Compound  Symmetry  Case  Method  Paramagnet's largest lasting local moment along one axis by DMFT [μB]  Largest instantaneous local moment along one axis by DMFT [μB]
AlMo(BO3)2  R-3, rhombohedral  double counting: following, kelvin: 600  r2SCAN+DMFT at 600 K, paramagnetic  2.88  3.02